DFT results

InTe in P63/mmc, sheet, 3 layers; MACE-MPA-0+D3(BJ) (machine-learned potential); energy of cleavage: 0.3 J/m^2
NbSi4W(001) slab in #141, t_film = 16.0 Å; PW91 (remark: doubtful: it includes the strain energy of another functional's geometry); surface energy σ: 2.1 J/m^2
InS (indium monosulfide) in #194, Si-for-In substitution (Si_In), substitution level 1/16; SevenNet-l3i5+D3(BJ) (machine-learned potential); energy of substitution: 0.4 eV
Cl2HfP2Zr, freestanding sheet; WC; ionisation energy: 5.9 eV
MoN2V in #164, Ti-for-Mo substitution (Ti_Mo) (site 2 of 2), substitution level 1/8; DFT (PBE); unit-cell edge length a: 5.621 Å; length of lattice vector c: 5.485 Å; average of the 6 shortest interatomic distances from the doping site: 2.091 Å; relative change in volume per atom: -0.311 %
N7Sc4Y3 in #160, Al-for-Y substitution (Al_Y) (site 3 of 3), substitution level 1/9; DFT (PBE) (remark: doubtful: it includes the strain energy of another functional's geometry); energy of substitution: 2.3 eV
Sb2Te3 (antimony telluride) in #166, freestanding sheet, 1 ML; PBE+D3(BJ); enthalpy of formation: 0.0 eV/atom
CGeSiSn(11-20) slab in #156, t_film = 3.8 Å; PBE+D3(BJ); electron affinity: 4.0 eV
C2N4NbTa4V in #156; DFT (PBE); density ρ: 12.15 g cm⁻³; mean distance to the closest neighbouring atom: 2.205 Å; unit-cell edge length a: 2.961 Å; length of lattice vector c: 17.06 Å; mean interatomic distance between niobium and its 6 nearest neighbouring atoms: 2.248 Å; mean interatomic distance between vanadium and its 6 nearest neighbouring atoms: 2.164 Å
C2Si5Sn in #8; r2SCAN+rVV10; density of states N(E) averaged over approximately EF ± 0.4 eV: 0.229 states/eV per atom
GaN4Sc3 in #166, Co-for-Ga substitution (Co_Ga), substitution level 1/4; DFT (PBE); unit-cell edge length a: 3.163 Å; length of lattice vector c: 30.26 Å; average of the 6 shortest interatomic distances from the doping site: 2.120 Å; relative change in volume per atom: -1.502 %
As3Ni4Sb in #25; DFT (PBE); unit-cell edge length a: 3.728 Å; unit-cell edge length b: 5.073 Å; length of lattice vector c: 6.489 Å; density ρ: 7.866 g cm⁻³; mean distance to the closest neighbouring atom: 2.463 Å; mean interatomic distance between antimony and its 6 nearest neighbouring atoms: 2.569 Å
D022 tantalum trialuminide(100) slab, t_film = 7.7 Å; DFT (r2SCAN); WF: 4.4 eV; vs expt.: TaAl3 (phase not stated): work function = 3 eV (1500 K, approximate)
MoReS2Te2 in Imm2, W substituting for Mo, 1 in 4; r2SCAN+D3(BJ)-ATM; density of states N(E) averaged over approximately EF ± 0.4 eV: 0.388 states/eV per atom
CdI2-type tin diselenide, freestanding sheet, thickness of 3 layers; HSE06@PBE; theoretical Eg (direct): 1.531 eV; vs expt.: bulk SnSe2 (CdI2 type, P-3m1): smallest direct gap = 1.62 eV (single crystal, 300 K, forbidden direct transitions, optical absorption edge)
Bi3SbTe6, neutral Sb-on-Te antisite (Sb_Te) (site 1 of 6) in a sheet, 20-atom host supercell; DFT (PBEsol); theoretical gap between the highest occupied and lowest unoccupied levels: 0.000 eV
Al2CuNiPt in #156; EAM (force field); bulk modulus B0: 109 GPa
ZnSiN2 in P3m1, (11-20) surface, 6.1 Å film; DFT (r2SCAN); ionisation energy: 5.5 eV
InH2F in P4/mmm, S substituting for F, 1 in 8; DFT-LDA; density of states N(E) averaged over approximately EF ± 0.4 eV: 0.109 states/eV per atom
Al9Nb3Ti4 in #123, neutral vacant Nb site (Va_Nb) (site 1 of 2), 32-atom host supercell; DFT-LDA (remark: doubtful: the average over energy may be far from the value at the Fermi level itself, and can even change the other way); density of states N(E) averaged over approximately EF ± 0.4 eV: 0.666 states/eV per atom
BrPZn2 in #156, freestanding sheet, thickness of 4 layers; r2SCAN+D3(BJ) (remark: doubtful); ionisation energy: 3.8 eV
TiO (titanium monoxide), (11-20)-oriented film, ca. 8 Å thick, outermost titanium exchanged for tin; rVV10; WF: 3.9 eV
fluorite calcium fluoride, neutral native Ca interstitial (Ca_i), 24-atom host supercell; DFT-LDA; maximum displacement of a host atom from its unrelaxed position: 0.279 Å
TlBiTe2 (thallium bismuth telluride) in #166, (10-10) surface, t_film = 5.3 Å; DFT (PBE); electron affinity: 4.6 eV
Co2NiSi5Ti in #44; DFT (r2SCAN); density of states N(E) averaged over approximately EF ± 0.4 eV: 0.361 states/eV per atom
CsO2Rb(100) slab in #44, t_film = 6.3 Å; DFT (PBEsol); surface energy σ: 0.4 J/m^2
Mo2S3Se in #12, freestanding sheet, thickness of 2 layers; HSE06@PBE; ionisation energy: 5.8 eV
Cd3MgO8Zn4 in #8, neutral native Cd interstitial (Cd_i), 32-atom host supercell; DFT-LDA; theoretical gap between the highest occupied and lowest unoccupied levels: 0.113 eV
Al2GaIn2Sb5(11-20) slab in #160, t_film = 4.5 Å; DFT (PBE); mean distance to the closest neighbouring atom: 2.704 Å; height difference between the highest and lowest nuclei in the film: 3.161 Å; shortest nearest-neighbor distance: 2.642 Å
In4GaAlN6 in Cm; DFT (PBEsol); min. optical phonon freq. at Γ (imag. as negative): 97.94 cm⁻¹
SSe5Sn2Ta, freestanding sheet; DFT (PBEsol); density of states N(E) averaged over approximately EF ± 0.4 eV: 0.248 states/eV per atom
Ba2Co3O6Sr in #5; DFT-LDA; mean interatomic distance between barium and its 14 nearest neighbouring atoms: 2.990 Å; mean interatomic distance between strontium and its 14 nearest neighbouring atoms: 2.942 Å